{"compound": "gas-phase ion-pair formation e⁻ + YCp → Y⁺ + Cp⁻ + e⁻", "method": "PBE0-D3(BJ)//ωB97X-D3(BJ)", "remark": "not checked against measurements; a ground state's spin is unsure", "thermochemical threshold E_th(0 K) [eV]": 8.48}
{"compound": "gas-phase ion-pair formation e⁻ + Fe(C2Me2)(CO)3 → Fe(C2Me2)(CO)2⁻ + CO⁺ + e⁻", "system": "C2Me2: 2-butyne", "method": "PBE0-D3(BJ)//ωB97X-D3(BJ)", "remark": "not checked against measurements; the double hybrid and the other functionals disagree", "thermochemical threshold E_th(0 K) [eV]": 13.81}
{"compound": "the gas-phase ion-pair formation e⁻ + SiH(NCO) → Si(NCO)⁺ + H⁻ + e⁻", "method": "CCSD(T)//ωB97X-D3(BJ)", "remark": "not checked against measurements", "thermochemical threshold E_th(0 K) [eV]": 9.30}
{"compound": "dipolar dissociation (DD) channel e⁻ + MoFCl₅ → Cl⁻ + [MoFCl₄]⁺ + e⁻ (gas phase)", "method": "B2GP-PLYP-D3(BJ)//ωB97X-D3(BJ)", "remark": "not checked against measurements", "thermochemical threshold E_th(0 K) [eV]": 7.14}
{"compound": "electron-induced heterolytic cleavage of gas-phase BiBr into the Bi cation and the Br anion", "method": "r2SCAN-D4//ωB97X-D3(BJ)", "remark": "not checked against measurements; an atom's spin-orbit lowering may be too small", "thermochemical threshold E_th(0 K) [eV]": 6.90}
{"compound": "gas-phase dissociative ionization e⁻ + TaCl3(OtBu) → TaCl3 + OtBu⁺ (rearranged) + 2 e⁻", "method": "ωB97M-V//ωB97X-D3(BJ)", "remark": "not checked against measurements; a ground state's spin is unsure; spin-contaminated", "thermochemical threshold E_th(0 K) [eV]": 10.44}
{"compound": "gas-phase dissociative ionization e⁻ + Zr(OMe)3(SMe) → Zr(OMe)3⁺ + SMe + 2 e⁻", "method": "PBE0-D3(BJ)//ωB97X-D3(BJ)", "remark": "not checked against measurements", "thermochemical threshold E_th(0 K) [eV]": 9.44}
{"compound": "dissociative electron capture by gaseous CuCl(C₂H₄) to give Cu(C₂H₄) + Cl⁻", "method": "r2SCAN-D4//ωB97X-D3(BJ)", "remark": "not checked against measurements", "thermochemical threshold E_th(0 K) [eV]": 1.78}
{"compound": "the gas-phase dissociative ionization e⁻ + GeMe3(NH2) → GeMe3⁺ + NH2 + 2 e⁻", "method": "ωB97M-V//ωB97X-D3(BJ)", "remark": "not checked against measurements", "thermochemical threshold E_th(0 K) [eV]": 10.02}
{"compound": "the gas-phase dissociative electron attachment e⁻ + HfCl → Hf + Cl⁻", "method": "PBE0-D3(BJ)//ωB97X-D3(BJ)", "remark": "not checked against measurements; an atom's spin-orbit lowering may be too small", "thermochemical threshold E_th(0 K) [eV]": 1.52}
{"compound": "gas-phase dissociative ionization e⁻ + MoCl5(NMe3) → MoCl5⁺ + NMe3 + 2 e⁻", "method": "PBE0-D3(BJ)//ωB97X-D3(BJ)", "remark": "not checked against measurements", "thermochemical threshold E_th(0 K) [eV]": 10.03}
{"compound": "gas-phase dissociative electron attachment e⁻ + Ru(Me-amd)(CO) → Ru(Me-amd)⁻ + CO", "system": "Me-amd: N,N'-dimethylacetamidinato", "method": "ωB97M-V//ωB97X-D3(BJ)", "remark": "not checked against measurements; far from the other functionals", "thermochemical threshold E_th(0 K) [eV]": 1.90}
{"compound": "the gas-phase dissociative electron attachment e⁻ + SiH(NCO) → Si(NCO)⁻ + H", "method": "r2SCAN-D4//ωB97X-D3(BJ)", "remark": "not checked against measurements", "thermochemical threshold E_th(0 K) [eV]": 1.56}
{"compound": "dissociative ionization of gaseous Ru(CO)₄(PH₃) by electron impact to give Ru(CO)₃(PH₃) + CO⁺ + 2 e⁻", "method": "ωB97M-V//ωB97X-D3(BJ)", "remark": "not checked against measurements", "thermochemical threshold E_th(0 K) [eV]": 15.54}
{"compound": "dipolar dissociation (DD) channel e⁻ + SeOF₄ → F⁻ + [SeOF₃]⁺ + e⁻ (gas phase)", "method": "ωB97M-V//ωB97X-D3(BJ)", "remark": "not checked against measurements", "thermochemical threshold E_th(0 K) [eV]": 9.98}
{"compound": "gas-phase dissociative electron attachment e⁻ + InMe(tBu) → InMe + tBu⁻", "method": "PBE0-D3(BJ)//ωB97X-D3(BJ)", "remark": "not checked against measurements", "thermochemical threshold E_th(0 K) [eV]": 0.85}
{"compound": "gas-phase dissociative electron attachment e⁻ + Cu(OMe)2 → Cu(OMe) + OCH3⁻", "method": "CCSD(T)//ωB97X-D3(BJ)", "remark": "not checked against measurements", "thermochemical threshold E_th(0 K) [eV]": 1.02}
{"compound": "gas-phase dissociative electron attachment e⁻ + Hf(NMe2) → Hf + NMe2⁻", "method": "B2GP-PLYP-D3(BJ)//ωB97X-D3(BJ)", "remark": "not checked against measurements; an atom's spin-orbit lowering may be too small", "thermochemical threshold E_th(0 K) [eV]": 3.57}
{"compound": "gas-phase dissociative ionization e⁻ + CH2=CMeCOOMe → CH3C(CH2)CO2⁺ (as loosely held pieces) + CH3 + 2 e⁻", "system": "parent molecule: methyl methacrylate", "method": "CCSD(T)//ωB97X-D3(BJ)", "thermochemical threshold E_th(0 K) [eV]": 12.98}
{"compound": "gas-phase DI channel e⁻ + GaCl₂(OH) → 2e⁻ + GaCl(OH)⁺ + Cl", "method": "B2GP-PLYP-D3(BJ)//ωB97X-D3(BJ)", "remark": "not checked against measurements", "thermochemical threshold E_th(0 K) [eV]": 12.11}
{"compound": "the gas-phase ion-pair formation e⁻ + SnMe(NMe2)2 → SnMe(NMe2)⁺ + NMe2⁻ + e⁻", "method": "ωB97M-V//ωB97X-D3(BJ)", "remark": "not checked against measurements", "thermochemical threshold E_th(0 K) [eV]": 8.04}
{"compound": "gas-phase dissociative electron attachment e⁻ + Te(vinyl) → Te + C2H3⁻", "method": "ωB97M-V//ωB97X-D3(BJ)", "remark": "not checked against measurements", "thermochemical threshold E_th(0 K) [eV]": 1.96}
{"compound": "gas-phase dissociative electron attachment e⁻ + TaCl4(SMe) → TaCl4 + SMe⁻", "method": "ωB97M-V//ωB97X-D3(BJ)", "remark": "not checked against measurements", "thermochemical threshold E_th(0 K) [eV]": 0.80}
{"compound": "the gas-phase dissociative electron attachment e⁻ + Zr(MeCp)(OMe) → Zr(OMe)⁻ + MeCp", "method": "ωB97M-V//ωB97X-D3(BJ)", "remark": "not checked against measurements", "thermochemical threshold E_th(0 K) [eV]": 4.00}